DFT results

Compound & Space group & Case & Method & Result \\
\hline
CaAl$_{2}$SeTe$_{3}$ & P1 & - & r²SCAN & bulk modulus B$_{0}$ 23 GPa \\
Pb$_{3}$Sn$_{2}$S$_{2}$Se$_{3}$ & R3m & -0.5% isotropic strain within the (11-20) plane & GGA-PBEsol & calculated bandgap energy 0.00 eV \\
Cd2MnI2Cl4 & C2/m & - & rVV10 & E$_{form}$ -1.12 eV atom⁻¹ \\
Al$_{2}$CTe & I-42d & - & GGA-PBEsol & elastic stiffness c13 77.71 GPa; elastic stiffness c33 122.0 GPa; elastic stiffness c44 79.52 GPa; Poisson's ratio (Voigt–Reuss–Hill average) 0.265; longitudinal wave speed c$_{L}$ in a polycrystal 6.143 km/s; transverse wave speed c$_{T}$ in a polycrystalline solid 3.471 km/s \\